{"compound": "ordered PbZn2S0.5Se2.5", "space_group": "P3m1", "method": "DFT-LDA", "remark": "doubtful: it includes the strain energy of another functional's geometry", "heat of formation [eV atom⁻¹]": -0.45}
{"compound": "Y5Lu3Sb8", "space_group": "R-3m", "method": "DFT (PBEsol)", "heat of formation [eV atom⁻¹]": -1.13}
{"compound": "AgNi8CuSn2", "space_group": "P3m1", "method": "r2SCAN meta-GGA", "heat of formation [eV atom⁻¹]": 0.09}
{"compound": "Cs2Li4UO6", "space_group": "P-3m1", "method": "DFT (PBEsol)", "heat of formation [eV atom⁻¹]": -2.17}
{"compound": "Zr2Au4Ag3", "space_group": "C2/m", "method": "r2SCAN meta-GGA", "heat of formation [eV atom⁻¹]": -0.34}
{"compound": "Ta2MoSe4Te2", "space_group": "P-6m2", "method": "rev-vdW-DF2", "heat of formation [eV atom⁻¹]": -0.62}
{"compound": "Hg3S2Se", "space_group": "P-4m2", "method": "MACE-MPA-0 (machine-learned potential)", "heat of formation [eV atom⁻¹]": -0.16}
{"compound": "ordered In1.5Al0.5NP", "space_group": "Cm", "method": "DFT (PBEsol)", "heat of formation [eV atom⁻¹]": -0.14}
{"compound": "Au4Ag4Si", "space_group": "I4/mmm", "method": "HSE06 hybrid DFT", "remark": "doubtful: it relaxed to a cell whose proportions differ from the given one's by over 8%", "heat of formation [eV atom⁻¹]": 0.04}
{"compound": "Hg3RbNa2BiAs", "space_group": "P3m1", "method": "WC", "remark": "doubtful: it includes the strain energy of another functional's geometry", "heat of formation [eV atom⁻¹]": -0.18}
{"compound": "K2CdSnI6", "space_group": "R3", "method": "r2SCAN meta-GGA", "heat of formation [eV atom⁻¹]": -1.17}
{"compound": "Fe5Sn", "space_group": "P-3m1", "method": "WC", "remark": "doubtful: it includes the strain energy of another functional's geometry", "heat of formation [eV atom⁻¹]": 0.03}
{"compound": "Ba3As2S8", "space_group": "P-3m1", "method": "HSE06 hybrid DFT", "remark": "doubtful: it includes the strain energy of another functional's geometry", "heat of formation [eV atom⁻¹]": -1.21}
{"compound": "Cr5Ni3", "space_group": "Cmmm", "method": "DFT (PBEsol)", "heat of formation [eV atom⁻¹]": 0.08}
{"compound": "AgPd2Zn", "space_group": "Fm-3m", "system": "started as I4/mmm", "method": "HSE06 hybrid DFT", "heat of formation [eV atom⁻¹]": -0.44}
{"compound": "MgAlInGeO6", "space_group": "R3", "method": "DFT (PBEsol)", "heat of formation [eV atom⁻¹]": -2.31}
{"compound": "Fe3CoNi2", "space_group": "C2/m", "method": "DFT (PBEsol)", "heat of formation [eV atom⁻¹]": -0.01}
{"compound": "Pt16BiSb", "space_group": "C2/m", "method": "DFT-LDA", "remark": "doubtful: it includes the strain energy of another functional's geometry", "heat of formation [eV atom⁻¹]": -0.03}
{"compound": "Fe3Pd8", "space_group": "C2/m", "method": "AM05", "remark": "doubtful: it includes the strain energy of another functional's geometry", "heat of formation [eV atom⁻¹]": -0.07}
{"compound": "Zr4HgC2Bi", "space_group": "P-6m2", "method": "r2SCAN meta-GGA", "heat of formation [eV atom⁻¹]": -0.77}
{"compound": "La2PdZnP2O2", "space_group": "P-4m2", "method": "HSE06 hybrid DFT", "remark": "doubtful: it includes the strain energy of another functional's geometry", "heat of formation [eV atom⁻¹]": -1.99}
{"compound": "full-Heusler HfCo2Sn", "method": "DFT (PBEsol)", "heat of formation [eV atom⁻¹]": -0.40}
{"compound": "Zr4FeCo", "space_group": "I422", "method": "RPA@r2SCAN", "heat of formation [eV atom⁻¹]": -0.15}
{"compound": "ordered K0.2Na0.8I", "space_group": "Immm", "method": "DFT (PBEsol)", "heat of formation [eV atom⁻¹]": -1.45}